First-principles data

4H-silicon carbide in P6₃mc, Si-on-C antisite next to a vanadium dopant on a Si site, 4H polytype, charge +1, on the C site with 4 Si at 1.89 Å and the Si site with 4 C at 1.88 to 1.89 Å, atom: V with 4 C at 1.91 to 2.37 Å and 4 Si at 2.29 to 2.63 Å, part of the defect; r2SCAN ΔSCF (remark: such values missed their lab check, which had only other elements); initial-state V 2p CLS vs. substitutional vanadium (V, not a vacancy) on the Si site in charge state +1: -0.77 eV